sodium yttrium orthosilicate (NaYSiO4) (Pnma) by r2SCAN → elastic stiffness C11 178 GPa, elastic stiffness C12 72.8 GPa, elastic stiffness C13 73.2 GPa, elastic stiffness C22 171 GPa, elastic stiffness C23 62.3 GPa, elastic stiffness C33 172 GPa
TiNb(PO4)3 (R3c) by r2SCAN → elastic stiffness C11 235 GPa, elastic stiffness C12 113 GPa, elastic stiffness C13 80.0 GPa, elastic stiffness C33 74.4 GPa, elastic stiffness C44 53.6 GPa, elastic stiffness C14 -11.0 GPa